Calculations on Zr(NMe2)4 adsorbed on Ge(100)-(2×1), with one Cl on each dimer atom (non-dissociative adsorption, θ = 0.78 nm⁻²) with r²SCAN+rVV10 (remark: not checked against measurements; the gap nearly closes, so it's sensitive to the cell and method; at best metastable, as a reacted form is lower in r2SCAN+rVV10) yield an adsorption energy, defined as E(adsorbate/surface) − E(surface) − E(free adsorbate) of -0.66 eV.
Calculations on the gas-phase reaction ZnF2 → ZnF + F with a collision-limit estimate on ωB97M(2)//PBE0-D3(BJ) (remark: not checked against measurements) yield a common logarithm of an upper bound on the high-pressure-limit rate constant in s⁻¹ at 200 °C of -37.6, a common logarithm of an upper bound on the high-pressure-limit rate constant in s⁻¹ at 300 °C of -28.1 and a common logarithm of an upper bound on the high-pressure-limit rate constant in s⁻¹ at 400 °C of -21.4.
With DFT (LDA), we obtain for the polar Pca2₁ phase of HfO2 with 6.25 cat.% Sr and compensating vacancies on 3.12% of O sites (zero external stress, random alloy modelled by one Hf30Sr2O62 SQS) a mean static dielectric constant at fixed strain of 21.2, a clamped static relative permittivity along a (long axis) of 19.5, an ε_b at fixed strain (static) of 22.1 and a static dielectric constant along the polar c axis at fixed strain of 22.1.
Calculations on a shorted capacitor of polar (Pca21) Hf0.5Zr0.5O2 (111) between N-ended WN(0001) electrodes (6 cation planes thick, ordered alloy, NiAs-type WN strained to fit the film, abrupt single-domain model, polarization counted from cubic fluorite, planes counted from the interface that the polarization points away from) with r²SCAN+rVV10 (remark: not checked against measurements; an electrode reconstructed) yield an out-of-plane polar cation–anion displacement δ_z in cation plane 1 of 0.16 Å, an out-of-plane polar cation–anion displacement δ_z in cation plane 2 of 0.19 Å, an out-of-plane polar cation–anion displacement δ_z in cation plane 3 of 0.19 Å, an out-of-plane polar cation–anion displacement δ_z in cation plane 4 of 0.19 Å, an out-of-plane polar cation–anion displacement δ_z in cation plane 5 of 0.19 Å and an out-of-plane polar cation–anion displacement δ_z in cation plane 6 of 0.28 Å.
With r²SCAN+rVV10, we obtain for Mg_2 on graphene (lowest in energy among the heaped or upright isomers) a shortest intracluster Mg–Mg distance of 2.97 Å, a distance to the nearest surface C atom of 2.50 Å, a net Hirshfeld spin moment of the cluster of 1.0 Bohr magnetons and a cluster adhesion energy referenced to the unrelaxed gas-phase cluster in its supported shape (positive means bound) of 0.33 eV.
Calculations on a niobium film strained to the in-plane lattice constant of bare, tantalum-terminated θ-TaN(0001) with r²SCAN+rVV10 yield a smaller principal misfit strain relative to its own bcc (110) plane (tensile positive) of -11.0 %, a major principal misfit strain vs its own bcc (110) (positive = tensile) of 8.9 % and an in-plane misfit strain with respect to fcc (111) of the same atomic volume (positive in tension) of -0.2 %.
With transition-state theory on r²SCAN+rVV10, we obtain for the reaction Si-H* + HfCl4 → Si-HfCl3* + HCl (ligand exchange on a hydrogen-ended surface) on H-ended Si(110), one H bonded to each top-layer Si atom (A = 1.25 nm² per surface cell) (remark: not checked against measurements) a log10 of the rate coefficient in s⁻¹ for crossing the barrier out of the adsorbed state at 300 °C of -5.2 and a log10 of the rate coefficient in s⁻¹ for crossing the barrier out of the adsorbed state at 400 °C of -2.5.
With r²SCAN+rVV10, we obtain for a freestanding (112)-oriented tetragonal ZrO2 (P42/nmc) thin film with a thickness of 8 cation layers ((a, b, c) = (3.6, 3.6, 5.2) Å for indexing, 2:1 Cl-for-O exchange on both faces, 1 O replaced per face per 37 Å² cell) (remark: not checked against measurements; it may have no barrier to the lower form; only metastable) a surface energy (mean of both faces, relative to the crystal and free HCl and H2O at 0 K) of 0.68 J/m², an energy with respect to the bulk monoclinic (P21/c) phase and isolated HCl and H2O molecules at 0 K of 258.2 meV per cation, a reaction energy relative to the bare film per O replaced by 2 Cl, consuming HCl and releasing H2O (negative if favorable) of -2.903 eV, an E_rel with respect to the lowest minimum located for this film of 28 meV per cation, a magnitude of the vacuum-level offset between the two faces of 0.00 eV and a ΔIP vs. bare film (bulk VBM reference, mean of both surfaces) of 2.90 eV.
With r²SCAN+rVV10, we obtain for polar orthorhombic (Pca21) ZrO2 with Ga on 6.25% of the cation sites and Nb on 6.25% of the cation sites (stress-free, one quasi-random Zr28Ga2Nb2O64 cell, single domain, axis 1 the long one and 3 along the polarization as counted from fluorite) (remark: not checked against measurements) an elastic modulus C11 of 321 GPa, an elastic modulus C22 of 368 GPa, an elastic modulus C33 of 375 GPa, an elastic modulus C23 of 123 GPa, an elastic modulus C13 of 92 GPa and an elastic modulus C12 of 118 GPa.
With transition-state theory on ωB97M-V//PBE0-D3(BJ), we obtain for the gas-phase reaction ZnH(NHtBu) → Zn + tBuNH2 (remark: not checked against measurements; spin-contaminated) a log10 of the high-pressure-limit unimolecular rate constant k∞ in s⁻¹ at 200 °C of -16.9, a log10 of the high-pressure-limit unimolecular rate constant k∞ in s⁻¹ at 300 °C of -11.6 and a log10 of the high-pressure-limit unimolecular rate constant k∞ in s⁻¹ at 400 °C of -7.9.
With transition-state theory with Eckart tunneling on ωB97M-V//ωB97X-D3(BJ), we obtain for the gas-phase ligand-exchange reaction Co(CH2CHCH2)(CO)3 + Zn(C2H5)2 → Co(C2H5)(CO)3 + Zn(CH2CHCH2)(C2H5) (remark: not checked against measurements) a log₁₀ of the second-order rate constant (cm³ molecule⁻¹ s⁻¹) in the infinite-pressure limit at 100 °C of -23.6, a log₁₀ of the second-order rate constant (cm³ molecule⁻¹ s⁻¹) in the infinite-pressure limit at 200 °C of -22.0, a log₁₀ of the second-order rate constant (cm³ molecule⁻¹ s⁻¹) in the infinite-pressure limit at 300 °C of -21.0 and a log₁₀ of the second-order rate constant (cm³ molecule⁻¹ s⁻¹) in the infinite-pressure limit at 400 °C of -20.2.
Calculations on an O atom (bonded to 1 In, 1 Ga and 1 Zn at 1.84 to 2.08 Å) in a-InGaZnO4 obtained at a quenching rate of 270 K ps⁻¹ (defect-free quenched configuration #8) with r²SCAN with semicore states (remark: such values missed their lab check; a learned potential made the glass) yield a ¹⁷O C_Q of 4.32 MHz.